Task: estimate the r²SCAN+rVV10 with HSE06 band edges result for a cubic NiAl (111)/trigonal SrSb2O6 (10-11) Schottky contact (remark: this method failed a lab check: a barrier's change between two metals on one substrate).
Answer: electron barrier 1.08 eV and hole barrier 3.77 eV

Q: What does r²SCAN+rVV10 give for cubic AlAs (110) with a tetragonal ZnF2 (100) overlayer?
A: The work of separation is 1.59 J/m², the shortest distance across is 1.76 Å and the interface dipole is -0.730 eV.

Q: What does DFT-LDA give for Fe5Co4Al in No. 123 (compare: mixture)?
A: The volume in LDA is 10.67 Å³ per atom, the formation energy in LDA is 0.007 eV per atom and the largest moment on an atom in LDA is 2.59 μB.

Q: What does r²SCAN+rVV10 with HSE06 band edges give for cubic LiF (100) on a rhombohedral CaSnO3 (10-14) substrate?
A: The valence offset (film less substrate) is -2.55 eV and the conduction offset (film less substrate) is 4.49 eV.